Computed values

Formula & Symmetry & Case & Functional & Remark & net μ$_{spin}$ per cell [Bohr magnetons] & Largest on-site spin moment [Bohr magnetons] \\
\hline
In$_7$GaGeP$_7$ & #1 & far pair & mBEEF & doubtful & 0.342 & 0.119 \\